Relaxed structures from a DFT study of a free-standing (-111) film of 6 cation layers cut from monoclinic (P21/c) Hf0.5Zr0.5O2; Hf and Zr in alternate planes, bare, doped with 1 Y for Hf and 1 interstitial H per 44 Å² cell

They can include metastable forms, forms that only their symmetry keeps from distorting, and reference structures, such as a clean host or a free molecule. Many lattices were held, and may come from another functional. Learned potentials proposed many of the starting structures, and made any amorphous part.

A film (1 H, 11 Hf, 48 O, 1 Y and 12 Zr atoms), relaxed in r2SCAN+rVV10:
73
Lattice="6.7262 0 0 3.2387 6.5365 0 0 0 33" pbc="T T F"
O 8.498 4.381 7.018
O 5.554 3.532 7.461
O 0.267 0.203 7.569
O 3.4 2.344 7.885
Zr 3.531 4.477 7.881
Hf 5.388 1.587 8.181
O 7.272 6.521 8.21
Zr 2.076 0.879 8.446
Hf 7.136 4.471 8.466
O 7.337 2.332 8.961
O 5.161 5.429 9.161
O 2.354 4.55 9.506
O 5.123 1.89 10.136
O 2.369 1.163 10.526
O 6.884 4.275 10.742
Zr 7.105 2.089 11.069
O 0.194 0.031 11.171
Hf 5.377 5.648 11.295
Zr 8.847 5.018 11.488
O 4.088 4.098 11.63
Hf 3.856 2.08 11.764
O 7.329 6.438 12.059
O 1.901 2.983 12.28
O 5.786 2.175 12.634
O 5.149 6.091 13.308
O 9.091 5.285 13.698
O 3.618 1.87 13.899
Zr 7.098 6.197 14.212
O 6.911 4.154 14.311
Hf 2.125 3.279 14.471
Zr 5.603 2.605 14.642
O 7.563 1.709 14.766
Hf 3.864 6.218 14.896
O 4.095 4.028 15.211
O 5.379 0.594 15.43
O 5.799 6.3 15.801
O 1.906 3.686 16.455
O 5.855 2.885 16.85
O 3.62 6.008 17.047
Zr 3.872 3.804 17.359
O 3.679 1.759 17.482
Hf 5.617 0.873 17.624
Zr 2.367 0.211 17.804
O 7.564 5.843 17.92
Hf 7.347 3.817 18.048
O 0.852 1.628 18.373
O 5.38 4.732 18.589
O 2.558 3.911 18.922
O 5.404 1.232 19.63
O 2.621 0.484 20.032
O 7.112 3.605 20.193
Zr 7.34 1.398 20.537
O 3.689 5.893 20.659
Hf 5.618 5.004 20.787
Zr 2.367 4.346 20.917
O 4.313 3.425 21.024
Hf 4.146 1.401 21.239
O 7.559 5.737 21.554
O 2.142 2.332 21.768
O 6.07 1.578 22.116
O 5.404 5.261 22.827
O 2.595 4.607 23.049
O 3.849 1.118 23.364
Zr 7.42 5.513 23.732
Zr 2.393 2.569 23.871
Y 5.816 1.921 24.27
Hf 4.064 5.477 24.332
O 1.187 0.998 24.352
O 7.34 3.56 24.37
O 4.013 3.413 24.885
O 8.917 6.294 24.91
O 5.902 5.591 25.417
H 6.145 4.851 25.982

A film (1 H, 11 Hf, 48 O, 1 Y and 12 Zr atoms), relaxed in r2SCAN+rVV10:
73
Lattice="6.7262 0 0 3.2387 6.5365 0 0 0 32.9" pbc="T T F"
O 8.506 4.364 6.993
O 5.563 3.514 7.435
O 0.276 0.182 7.541
O 3.409 2.321 7.847
Zr 3.541 4.457 7.854
Hf 5.397 1.567 8.154
O 7.285 6.502 8.195
Zr 2.084 0.861 8.418
Hf 7.144 4.451 8.441
O 7.345 2.312 8.932
O 5.169 5.411 9.135
O 2.367 4.521 9.481
O 5.131 1.881 10.107
O 2.378 1.148 10.498
O 6.894 4.258 10.715
Zr 7.114 2.073 11.041
O 0.202 0.013 11.133
Hf 5.386 5.633 11.266
Zr 8.856 5.003 11.46
O 4.1 4.084 11.612
Hf 3.865 2.065 11.736
O 7.338 6.423 12.028
O 1.911 2.969 12.253
O 5.797 2.151 12.607
O 5.157 6.092 13.278
O 9.1 5.278 13.667
O 3.627 1.859 13.872
Zr 7.108 6.188 14.183
O 6.918 4.143 14.266
Hf 2.135 3.27 14.441
Zr 5.611 2.598 14.611
O 0.849 1.702 14.75
Hf 3.873 6.21 14.865
O 4.102 4.022 15.177
O 5.389 0.586 15.4
O 5.81 6.277 15.773
O 1.91 3.704 16.421
O 5.862 2.889 16.816
O 3.628 6.006 17.017
Zr 3.88 3.805 17.326
O 3.683 1.756 17.422
Hf 5.625 0.875 17.588
Zr 2.373 0.215 17.77
O 7.577 5.848 17.912
Hf 7.353 3.819 18.015
O 0.857 1.633 18.332
O 5.388 4.735 18.556
O 2.568 3.884 18.892
O 5.404 1.279 19.589
O 2.625 0.505 19.994
O 7.115 3.619 20.162
Zr 7.344 1.414 20.499
O 3.687 5.904 20.565
Hf 5.619 5.024 20.747
Zr 2.371 4.369 20.877
O 4.327 3.448 21.022
Hf 4.151 1.421 21.198
O 7.558 5.759 21.503
O 2.146 2.35 21.723
O 6.082 1.543 22.09
O 5.382 5.357 22.781
O 2.619 4.661 22.994
O 3.843 1.156 23.324
Zr 7.429 5.545 23.671
Zr 2.385 2.603 23.812
O 7.297 3.581 24.136
Y 5.804 1.966 24.242
Hf 4.067 5.513 24.302
O 1.201 1.063 24.457
O 3.992 3.452 24.833
O 8.913 6.327 24.869
O 5.944 5.567 25.363
H 6.014 6.358 25.907

A film (1 H, 11 Hf, 48 O, 1 Y and 12 Zr atoms), relaxed in r2SCAN+rVV10:
73
Lattice="6.7262 0 0 3.2387 6.5365 0 0 0 33" pbc="T T F"
O 8.525 4.378 6.991
O 5.582 3.527 7.435
O 0.294 0.197 7.544
O 3.427 2.337 7.851
Zr 3.559 4.472 7.854
Hf 5.415 1.582 8.156
O 7.302 6.516 8.191
Zr 2.103 0.875 8.42
Hf 7.163 4.466 8.44
O 7.364 2.327 8.935
O 5.188 5.424 9.134
O 2.383 4.538 9.48
O 5.149 1.892 10.11
O 2.396 1.16 10.499
O 6.912 4.271 10.716
Zr 7.131 2.085 11.044
O 0.219 0.026 11.137
Hf 5.404 5.645 11.265
Zr 8.874 5.014 11.46
O 4.116 4.096 11.608
Hf 3.882 2.078 11.738
O 7.357 6.435 12.029
O 1.928 2.98 12.255
O 5.813 2.167 12.61
O 5.175 6.098 13.276
O 9.118 5.285 13.668
O 3.645 1.87 13.873
Zr 7.128 6.197 14.179
O 6.937 4.153 14.273
Hf 2.152 3.279 14.448
Zr 5.628 2.609 14.615
O 0.865 1.71 14.749
Hf 3.89 6.218 14.862
O 4.119 4.03 15.184
O 5.405 0.595 15.399
O 5.827 6.291 15.765
O 1.928 3.701 16.43
O 5.881 2.892 16.82
O 3.646 6.012 17.014
Zr 3.894 3.81 17.337
O 3.703 1.763 17.438
Hf 5.644 0.881 17.582
Zr 2.393 0.21 17.759
O 7.594 5.853 17.897
Hf 7.369 3.828 18.027
O 0.883 1.635 18.332
O 5.405 4.74 18.552
O 2.583 3.905 18.909
O 5.442 1.272 19.586
O 2.632 0.501 19.974
O 7.129 3.606 20.171
Zr 7.375 1.405 20.475
O 3.709 5.909 20.628
Hf 5.645 5.019 20.779
Zr 2.389 4.365 20.91
O 4.342 3.44 21.028
Hf 4.138 1.411 21.156
O 7.626 5.779 21.448
O 2.146 2.323 21.713
O 6.096 1.576 22.114
O 5.485 5.359 22.767
O 2.552 4.565 23.078
O 3.856 1.151 23.223
Zr 7.425 5.527 23.655
Hf 2.4 2.56 23.782
Zr 5.81 1.927 24.093
O 7.188 3.517 24.066
O 1.129 1.192 24.496
Y 4.13 5.5 24.462
O 5.583 0.011 24.822
O 4.142 3.149 24.778
O 6.178 5.666 25.414
H 6.458 6.365 26.009

A film (1 H, 11 Hf, 48 O, 1 Y and 12 Zr atoms), relaxed in r2SCAN+rVV10:
73
Lattice="6.7262 0 0 3.2387 6.5365 0 0 0 32.3" pbc="T T F"
O 8.481 4.399 6.976
O 5.537 3.551 7.419
O 0.25 0.221 7.525
O 3.383 2.36 7.838
Zr 3.515 4.495 7.837
Hf 5.371 1.604 8.138
O 4.018 0.002 8.174
Zr 2.058 0.897 8.404
Hf 7.119 4.489 8.424
O 7.32 2.35 8.918
O 5.143 5.448 9.119
O 2.338 4.566 9.463
O 5.106 1.911 10.092
O 2.353 1.183 10.484
O 6.868 4.296 10.699
Zr 7.088 2.109 11.026
O 0.177 0.052 11.127
Hf 5.361 5.668 11.252
Zr 8.831 5.039 11.443
O 4.07 4.119 11.585
Hf 3.84 2.102 11.721
O 7.313 6.459 12.017
O 1.884 3.006 12.237
O 5.769 2.201 12.59
O 5.134 6.106 13.265
O 9.072 5.308 13.653
O 3.603 1.889 13.856
Zr 7.084 6.22 14.169
O 6.897 4.179 14.285
Hf 2.109 3.3 14.421
Zr 5.59 2.622 14.601
O 7.545 1.729 14.701
Hf 3.845 6.245 14.85
O 4.08 4.051 15.154
O 5.365 0.615 15.393
O 5.775 6.348 15.752
O 1.904 3.671 16.415
O 5.833 2.901 16.81
O 3.605 6.004 17
Zr 3.851 3.828 17.289
O 3.675 1.779 17.504
Hf 5.608 0.882 17.605
Zr 2.36 0.207 17.755
O 7.547 5.833 17.815
Hf 7.357 3.815 18.018
O 0.85 1.633 18.282
O 5.361 4.712 18.568
O 2.569 3.947 18.916
O 5.355 1.127 19.628
H 4.514 3.105 19.783
O 2.678 0.396 19.996
O 7.142 3.669 20.165
Y 7.379 1.4 20.546
O 4.392 3.318 20.72
Hf 5.687 5.036 20.787
O 3.723 5.782 20.828
Zr 2.352 4.35 20.964
Zr 4.151 1.218 21.309
O 7.585 5.694 21.627
O 2.332 2.326 21.797
O 5.962 1.744 22.24
O 5.442 5.03 22.811
O 2.578 4.459 23.144
O 3.858 0.975 23.454
Hf 2.432 2.481 23.859
Zr 7.3 5.38 23.988
O 1.105 0.894 24.069
Zr 5.845 1.763 24.202
Hf 4.16 5.372 24.347
O 7.313 3.314 24.43
O 4.173 3.18 24.776
O 8.967 6.33 24.921
O 5.883 5.529 25.324

A film (1 H, 11 Hf, 48 O, 1 Y and 12 Zr atoms), relaxed in r2SCAN+rVV10:
73
Lattice="6.7262 0 0 3.2387 6.5365 0 0 0 32.3" pbc="T T F"
O 8.513 4.347 6.995
O 5.57 3.497 7.438
O 0.283 0.164 7.544
O 3.416 2.301 7.844
Zr 3.548 4.439 7.857
Hf 5.404 1.549 8.157
O 7.293 6.483 8.205
Zr 2.091 0.844 8.42
Hf 7.153 4.432 8.444
O 7.351 2.294 8.934
O 5.176 5.392 9.137
O 2.375 4.497 9.485
O 5.137 1.868 10.11
O 2.383 1.132 10.499
O 6.9 4.238 10.717
Zr 7.119 2.054 11.046
O 3.447 6.53 11.13
Hf 5.394 5.613 11.262
Zr 8.862 4.986 11.465
O 4.108 4.067 11.624
Hf 3.871 2.046 11.74
O 7.34 6.405 12.024
O 1.917 2.95 12.258
O 5.802 2.121 12.612
O 5.164 6.084 13.276
O 9.098 5.269 13.669
O 3.63 1.835 13.875
O 6.918 4.122 14.234
Zr 7.106 6.17 14.184
Hf 2.134 3.252 14.444
Zr 5.609 2.599 14.613
O 0.853 1.687 14.774
Hf 3.889 6.185 14.859
O 4.091 4.003 15.162
O 5.396 0.571 15.402
O 5.821 6.227 15.783
O 1.889 3.74 16.415
O 5.84 2.891 16.809
O 3.624 5.97 17.001
Zr 3.845 3.794 17.337
O 3.661 1.73 17.35
Hf 5.627 0.851 17.497
Zr 2.36 0.209 17.793
Hf 7.361 3.813 18.035
O 7.605 5.861 17.976
O 0.806 1.604 18.27
O 5.377 4.704 18.555
O 2.554 3.791 18.926
O 5.251 1.484 19.558
H 5.073 2.448 19.619
O 2.644 0.456 20.002
O 7.107 3.682 20.184
O 3.609 5.823 20.536
Y 7.361 1.429 20.572
Hf 5.585 5.014 20.776
O 4.324 3.393 21.011
Zr 2.345 4.369 20.988
Zr 4.009 1.336 21.397
O 7.531 5.756 21.607
O 2.18 2.335 21.883
O 5.94 1.582 22.266
O 5.301 5.41 22.768
O 2.548 4.57 23.143
O 3.781 1.12 23.487
Hf 2.358 2.608 23.92
Zr 7.245 5.509 23.922
Zr 5.782 1.858 24.218
O 7.18 3.452 24.227
O 1.057 1.069 24.382
Hf 4.11 5.505 24.383
O 4.118 3.312 24.798
O 8.883 6.419 24.909
O 5.863 5.577 25.305

A film (1 H, 11 Hf, 48 O, 1 Y and 12 Zr atoms), relaxed in r2SCAN+rVV10:
73
Lattice="6.7262 0 0 3.2387 6.5365 0 0 0 32.4" pbc="T T F"
O 8.518 4.413 7.006
O 5.574 3.565 7.451
O 0.287 0.237 7.558
O 3.42 2.379 7.879
Zr 3.552 4.512 7.869
O 4.053 0.019 8.196
Hf 5.407 1.62 8.171
Zr 2.095 0.913 8.437
Hf 7.156 4.506 8.455
O 7.356 2.366 8.952
O 5.18 5.463 9.151
O 2.372 4.59 9.493
O 5.144 1.919 10.127
O 2.389 1.195 10.517
O 6.904 4.309 10.732
Zr 7.124 2.123 11.06
O 0.215 0.066 11.166
Hf 5.398 5.681 11.287
Zr 8.867 5.053 11.475
O 4.106 4.131 11.613
Hf 3.878 2.114 11.755
O 7.35 6.471 12.051
O 1.921 3.018 12.268
O 5.804 2.217 12.626
O 5.172 6.112 13.301
O 9.108 5.318 13.688
O 3.64 1.897 13.89
Zr 7.121 6.228 14.205
O 6.93 4.187 14.32
Hf 2.145 3.308 14.45
Zr 5.627 2.627 14.642
O 7.578 1.734 14.724
Hf 3.882 6.254 14.885
O 4.116 4.059 15.192
O 5.397 0.621 15.438
O 5.817 6.359 15.792
O 1.923 3.659 16.437
O 5.887 2.888 16.865
O 3.643 6.039 17.032
Zr 3.874 3.839 17.327
O 3.725 1.781 17.556
Hf 5.641 0.886 17.659
Zr 2.399 0.217 17.798
O 7.579 5.848 17.888
Hf 7.395 3.827 18.066
O 0.874 1.619 18.424
O 5.388 4.749 18.601
O 2.592 3.951 18.876
O 5.459 1.116 19.722
H 4.515 3.155 19.841
O 2.704 0.511 20.013
O 7.099 3.583 20.199
Zr 7.408 1.414 20.569
O 4.412 3.324 20.789
Zr 5.711 5.079 20.852
O 3.834 5.981 20.899
Y 2.36 4.388 21.031
Hf 4.164 1.257 21.37
O 7.505 5.772 21.702
O 2.257 2.214 21.871
O 6.062 1.69 22.219
O 5.411 5.002 22.892
O 2.554 4.455 23.294
O 3.917 1.035 23.474
Hf 2.43 2.477 23.937
Zr 7.303 5.39 24.044
O 1.121 0.894 24.203
Zr 5.871 1.764 24.237
Hf 4.161 5.355 24.445
O 7.289 3.316 24.467
O 4.185 3.171 24.862
O 8.955 6.36 24.985
O 5.907 5.535 25.394

A film (1 H, 11 Hf, 48 O, 1 Y and 12 Zr atoms), relaxed in r2SCAN+rVV10:
73
Lattice="6.7262 0 0 3.2387 6.5365 0 0 0 32.3" pbc="T T F"
O 8.544 4.363 6.976
O 5.595 3.513 7.423
O 0.315 0.159 7.529
O 3.445 2.293 7.768
Zr 3.575 4.441 7.845
Hf 5.433 1.556 8.136
O 7.332 6.489 8.227
Zr 2.122 0.868 8.393
Hf 7.193 4.431 8.424
O 7.373 2.298 8.893
O 5.211 5.4 9.112
O 2.42 4.458 9.486
O 5.148 1.929 10.079
O 2.393 1.155 10.467
O 6.927 4.225 10.68
Zr 7.126 2.068 11.019
O 3.453 6.529 11.046
Hf 5.426 5.61 11.162
Zr 8.88 5.003 11.479
Hf 3.906 2.062 11.733
O 4.167 4.1 11.665
O 7.322 6.402 11.949
O 1.933 2.936 12.243
O 5.827 2.063 12.61
O 5.034 6.287 13.225
H 1.656 0.717 13.258
O 9.165 5.234 13.684
O 3.656 1.937 13.868
O 6.902 4.062 14.228
Y 7.147 6.216 14.265
Hf 2.137 3.274 14.481
O 0.888 1.658 14.725
Zr 5.634 2.598 14.654
Zr 3.786 6.162 15.064
O 4.102 4.004 15.281
O 5.457 0.622 15.545
O 5.702 6.251 15.899
O 1.889 3.692 16.475
O 5.857 2.877 16.899
O 3.564 5.956 17.189
Zr 3.861 3.765 17.437
O 3.661 1.732 17.532
Hf 5.598 0.873 17.707
Zr 2.348 0.173 17.861
O 7.551 5.83 17.989
Hf 7.349 3.803 18.104
O 0.84 1.612 18.424
O 5.376 4.698 18.654
O 2.543 3.861 19
O 5.394 1.257 19.705
O 2.593 0.478 20.079
O 7.1 3.576 20.262
Zr 7.346 1.384 20.571
O 3.654 5.885 20.672
Hf 5.604 4.979 20.835
Zr 2.337 4.358 21.027
O 4.302 3.413 21.128
Hf 4.101 1.37 21.284
O 7.539 5.736 21.588
O 2.125 2.298 21.825
O 6.059 1.562 22.204
O 5.341 5.381 22.82
O 2.565 4.56 23.168
O 3.856 1.136 23.387
Hf 2.4 2.576 23.873
Zr 7.273 5.514 23.916
Zr 5.823 1.861 24.18
O 7.21 3.443 24.194
O 1.103 1.062 24.379
Hf 4.146 5.49 24.412
O 4.157 3.284 24.782
O 8.913 6.443 24.896
O 5.908 5.581 25.324

A film (1 H, 11 Hf, 48 O, 1 Y and 12 Zr atoms), relaxed in r2SCAN+rVV10:
73
Lattice="6.7262 0 0 3.2387 6.5365 0 0 0 32.4" pbc="T T F"
O 8.51 4.412 7.001
O 5.562 3.569 7.461
O 0.276 0.233 7.555
O 3.41 2.375 7.837
Zr 3.539 4.512 7.873
O 4.045 0.018 8.222
Hf 5.398 1.618 8.183
Zr 2.082 0.94 8.415
Hf 7.16 4.496 8.449
O 7.341 2.362 8.947
O 5.171 5.469 9.129
O 2.376 4.582 9.507
O 5.125 1.928 10.132
O 2.366 1.203 10.494
O 6.894 4.288 10.709
Zr 7.093 2.113 11.087
O 0.207 0.053 11.186
Hf 5.417 5.692 11.166
Zr 8.843 5.041 11.519
O 4.114 4.134 11.622
Hf 3.864 2.103 11.788
O 7.27 6.455 12.005
O 1.905 3.002 12.273
O 5.78 2.193 12.653
H 4.619 4.942 13.207
O 5.032 5.821 13.331
O 9.135 5.227 13.735
O 3.627 1.925 13.902
Y 7.103 6.197 14.312
O 6.911 4.039 14.416
Hf 2.11 3.249 14.551
O 0.861 1.613 14.702
Zr 5.615 2.566 14.733
Zr 3.777 6.192 15.124
O 4.085 3.979 15.342
O 5.42 0.611 15.607
O 5.679 6.317 15.957
O 1.888 3.594 16.559
O 5.843 2.84 16.974
O 3.548 5.929 17.24
Zr 3.845 3.733 17.499
O 3.656 1.706 17.655
Hf 5.58 0.839 17.784
Zr 2.333 0.142 17.936
O 7.533 5.787 18.019
Hf 7.338 3.765 18.178
O 0.826 1.573 18.504
O 5.363 4.67 18.723
O 2.529 3.856 19.07
O 5.388 1.19 19.786
O 2.584 0.437 20.156
O 7.088 3.533 20.331
Zr 7.337 1.34 20.65
O 3.649 5.844 20.764
Hf 5.593 4.938 20.909
Zr 2.328 4.317 21.101
O 4.292 3.367 21.189
Hf 4.091 1.327 21.36
O 7.529 5.691 21.664
O 2.115 2.259 21.901
O 6.049 1.526 22.28
O 5.335 5.33 22.897
O 2.559 4.517 23.245
O 3.847 1.093 23.461
Hf 2.392 2.533 23.949
Zr 7.267 5.469 23.99
Zr 5.815 1.817 24.256
O 7.203 3.399 24.27
O 1.096 1.017 24.451
Hf 4.14 5.446 24.488
O 4.149 3.24 24.859
O 8.905 6.4 24.971
O 5.902 5.537 25.399

A film (1 H, 11 Hf, 48 O, 1 Y and 12 Zr atoms), relaxed in r2SCAN+rVV10:
73
Lattice="6.7262 0 0 3.2387 6.5365 0 0 0 32.4" pbc="T T F"
O 8.561 4.338 7.008
O 5.612 3.494 7.457
O 0.331 0.146 7.561
O 3.46 2.287 7.83
Zr 3.588 4.429 7.88
Hf 5.447 1.54 8.162
O 7.336 6.472 8.218
Zr 2.141 0.844 8.43
Hf 7.209 4.42 8.455
O 7.393 2.284 8.932
O 5.218 5.377 9.157
O 2.432 4.488 9.517
O 5.162 1.871 10.111
O 2.43 1.101 10.498
O 6.944 4.229 10.705
Zr 7.15 2.055 11.047
O 3.478 6.521 11.14
Hf 5.434 5.582 11.214
Zr 8.892 4.984 11.526
O 4.16 4.086 11.718
Hf 3.933 2.036 11.767
O 7.304 6.357 12.079
O 1.972 2.919 12.206
O 5.852 2.148 12.614
H 1.622 0.652 13.311
O 5.077 6.238 13.324
O 9.099 5.353 13.723
O 3.738 1.762 13.886
O 6.775 4.176 14.293
Zr 7.14 6.167 14.31
Y 2.132 3.211 14.536
Zr 5.602 2.561 14.701
O 7.448 1.567 14.764
Hf 3.755 6.115 15.12
O 4.153 4.016 15.343
O 5.326 0.492 15.607
O 5.766 6.321 15.866
O 1.903 3.71 16.638
O 5.86 2.819 16.949
O 3.605 5.969 17.202
Zr 3.841 3.742 17.509
O 3.663 1.713 17.607
Hf 5.596 0.846 17.775
Zr 2.364 0.155 17.909
O 7.541 5.813 18.076
Hf 7.35 3.771 18.185
O 0.846 1.582 18.497
O 5.369 4.683 18.703
O 2.552 3.847 19.1
O 5.397 1.235 19.766
O 2.597 0.459 20.13
O 7.095 3.552 20.343
Zr 7.352 1.361 20.639
O 3.657 5.865 20.747
Hf 5.603 4.961 20.9
Zr 2.337 4.339 21.108
O 4.309 3.392 21.204
Hf 4.103 1.35 21.349
O 7.537 5.719 21.657
O 2.129 2.272 21.896
O 6.06 1.532 22.27
O 5.342 5.365 22.887
O 2.567 4.538 23.244
O 3.858 1.114 23.455
Hf 2.403 2.551 23.945
Zr 7.275 5.492 23.984
Zr 5.824 1.839 24.246
O 7.21 3.42 24.253
O 1.106 1.041 24.454
Hf 4.149 5.469 24.482
O 4.16 3.26 24.852
O 8.914 6.422 24.964
O 5.911 5.555 25.392
